| Compound | Symmetry | System | experimental value | Method | Remark | Result |
|---|---|---|---|---|---|---|
| TlGaF6 | R-3 | Si substituting for Ga, on 1 of 4 sublattice sites | - | DD-PBE0 | doubtful | calculated widest gap near the Fermi level 5.497 eV; net spin moment of the cell 0.000 μB; largest spin moment on one atom 0.000 μB |
| ZnO | P3m1 | - | ZnO (phase not stated): band gap = 3.2 eV (probably optical gap) | hybrid DFT (HSE06) | - | calculated widest gap near the Fermi level 2.468 eV; calculated gap between filled and empty levels 2.468 eV |